{"formula": "B20 cobalt monosilicide", "case": "substitutional hafnium on the cobalt site (Hf_Co), 12.5% Hf substitution", "xc": "hybrid DFT (HSE06)", "calculated HOMO-LUMO gap [eV]": 0.000}
{"formula": "ZnWF6", "sg": "R-3", "case": "Nb substituting for W, 1 in 4", "xc": "OFR2", "density of electronic states g(E) within roughly 0.4 eV on either side of the Fermi level [states/eV per atom]": 0.997}
{"formula": "InBi₂Te₄", "sg": "R3̄m", "case": "free-standing 2D crystal, 1L nanosheet", "xc": "r²SCAN+D3(BJ)", "calculated bandgap energy [eV]": 0.0}
{"formula": "Ti₃TaIn₂", "sg": "P4/mmm", "case": "substitutional hafnium on the tantalum site (Hf_Ta), 1/4 substitution", "xc": "MS-B86bl", "density of electronic states g(E) within roughly 0.4 eV on either side of the Fermi level [states/eV per atom]": 0.927}
{"formula": "Zn₇S₄Se₃", "sg": "R3", "case": "neutral antisite selenium on the sulfur sublattice (Se_S) (site 1 of 2), 28-atom simulation cell, with respect to the elemental phases", "xc": "hybrid DFT (HSE06)", "E_form [eV]": 0.2}
{"formula": "Y₃Ag₃Ga₈", "sg": "C2/m", "xc": "DFT (r2SCAN)", "density of electronic states g(E) within roughly 0.4 eV on either side of the Fermi level [states/eV per atom]": 0.266}
{"formula": "Ru₁₁Rh₃", "sg": "P3m1", "case": "substitutional silver on the ruthenium site (Ag_Ru) (site 11 of 11), 9.09% Ag substitution", "xc": "DFT (LDA)", "density of electronic states g(E) within roughly 0.4 eV on either side of the Fermi level [states/eV per atom]": 0.940}
{"formula": "PtCu₄ (110)", "sg": "I4/mmm", "case": "film thickness 7.7 Å", "xc": "optB88-vdW", "workfunction [eV]": 5.3}
{"formula": "Na₂PdS₂", "sg": "Cmc2₁", "case": "substitutional calcium on the sodium site (Ca_Na) (7-fold site), 1/12 substitution", "xc": "DFT (LDA)", "remark": "doubtful: it includes the strain energy of another functional's geometry", "energy of substitution [eV]": -1.5}
{"formula": "YZr₄N₄ (001)", "sg": "I4/m", "case": "film thickness 4.5 Å", "xc": "r²SCAN+D3(BJ)-ATM", "workfunction [eV]": 2.3}
{"formula": "RbFeO₆I (112̄0)", "sg": "P312", "case": "film thickness 5.0 Å", "xc": "r²SCAN+rVV10", "magnetic moment per atom [μ_B/atom]": 0.4}
{"formula": "ScSb₃Se₄Te₂", "sg": "Pm", "xc": "HSE06+D3", "calculated bandgap energy [eV]": 1.0}
{"formula": "Ga₂GeO₅", "sg": "Pnnm", "case": "substitutional rhenium on the gallium site (Re_Ga) (6-fold site), 1/8 substitution", "xc": "DFT (r2SCAN)", "a [Å]": 8.070, "b-axis lattice constant [Å]": 8.278, "unit cell dimension c [Å]": 5.973, "average bond length at the dopant site (6 nearest neighbors) [Å]": 2.067, "ΔV_atom/V_atom [%]": 1.509}
{"formula": "Mg₆Bi₂N (111)", "sg": "Fm3̄m", "case": "film thickness 5.2 Å", "xc": "hybrid DFT (HSE06)", "remark": "doubtful: it includes the strain energy of another functional's geometry", "surface formation energy [J m-2]": 0.6}
{"formula": "HfSb2", "sg": "P4/nmm", "xc": "DFT (r2SCAN)", "density of electronic states g(E) within roughly 0.4 eV on either side of the Fermi level [states/eV per atom]": 0.325}
{"formula": "Y3Ru2Zn", "sg": "P4/mmm", "xc": "GAM", "calculated bandgap energy [eV]": 0.0}
{"formula": "Pb₂CdSTe₂", "sg": "P3̄m1", "xc": "PET-MAD-S 1.6 (machine-learned potential)", "remark": "without LO-TO splitting", "maximum zone-center phonon frequency (no LO-TO splitting) [cm-1]": 185}
{"formula": "Pd₃Tl₂Se₂", "sg": "R3̄m", "case": "substitutional sulfur on the selenium site (S_Se), 1/8 substitution", "xc": "LAK", "density of electronic states g(E) within roughly 0.4 eV on either side of the Fermi level [states/eV per atom]": 0.516}
{"formula": "PdPtAg₇", "sg": "P6̄", "xc": "PET-OMAD-S (machine-learned potential)", "G_H [GPa]": 32.41, "VRH-averaged elastic modulus E [GPa]": 89.87, "max. Γ phonon freq. (computed cell) [cm-1]": 186.2, "E_mix (ref. Pd₂Ag₇ and Pt₂Ag₇, both P6̄2m) [meV/atom]": -0.220, "Poisson's ratio (Voigt–Reuss–Hill average)": 0.386, "v_L (polycrystal) [km/s]": 3.827}
{"formula": "Mg2AgInTe4", "sg": "I-42m", "case": "Ge substituting for In, 1 in 4", "xc": "PBEsol+D3(BJ)", "calculated largest eigenvalue gap in the neighborhood of the Fermi level [eV]": 0.479, "calculated HOMO-LUMO gap [eV]": 0.000}
{"formula": "Ti2CuAl", "sg": "P3m1", "case": "neutral Ti vacancy (site 4 of 4), 32-atom cell", "xc": "r²SCAN+D3(BJ)-ATM", "density of electronic states g(E) within roughly 0.4 eV on either side of the Fermi level [states/eV per atom]": 0.796}
{"formula": "SnGe₂SiSe₈", "sg": "P2", "case": "substitutional gallium on the germanium site (Ga_Ge) (site 2 of 2), 1/8 substitution", "xc": "DFT (r2SCAN)", "energy of substitution [eV]": 0.1}
{"formula": "PtNi₃Si₄ (010)", "sg": "P2₁/m", "case": "film thickness 3.4 Å", "xc": "DFT (PBEsol)", "workfunction [eV]": 5.0}
{"formula": "ordered Sn₀.₄Si₀.₂Ge₀.₄ (110)", "sg": "C2/m", "case": "film thickness 9.7 Å", "xc": "hybrid DFT (HSE06)", "calculated bandgap energy [eV]": 0.0}